Computed values

crystal, symmetry, case, theory, calculated lowest direct band-gap energy E_dir [eV]
Al6 As1 Sb5, #156, constrained to the Ga₆AsSb₅ lattice, DFT-PBE, 0.633